First-principles data

| Formula | Space group | Case | Functional | Remark | Result |
|---|---|---|---|---|---|
| YB6 | Pm-3m | (110)-oriented surface, 5.8 Å film | HISS | - | DOS within ~0.2 eV of EF 0.299 states/eV per atom |
| BiGa4In | P6/mmm | (11-20)-oriented surface, 4.7 Å film | HSE06 | doubtful | DOS within ~0.2 eV of EF 0.354 states/eV per atom |
| Pt3S4Te2 | C2/m | (010)-oriented surface, 11.3 Å film | HSE06 | - | DOS within ~0.2 eV of EF 0.239 states/eV per atom |
| Al4Mo | I4/m | (100)-oriented surface, 16.4 Å film | r2SCAN | - | DOS within ~0.2 eV of EF 0.475 states/eV per atom |
| Zr2HfN | Immm | (010)-oriented surface, 6.6 Å film | r2SCAN+SOC | - | DOS within ~0.2 eV of EF 0.728 states/eV per atom |
| Ni3RhSe8 | P-3m1 | sheet, 2 layers | LDA | - | DOS within ~0.2 eV of EF 0.360 states/eV per atom |
| VGeSb | - | (100) film, about 7 Å thick (on the ordered crystal's own axes) | r2SCAN | - | DOS within ~0.2 eV of EF 0.321 states/eV per atom; degree of spin polarisation around EF -64.38 %; largest single-site spin moment (m_max) 1.874 μB |
| Sn4Sr | Cmcm | (110)-oriented surface, 9.1 Å film | r2SCAN | - | DOS within ~0.2 eV of EF 0.473 states/eV per atom |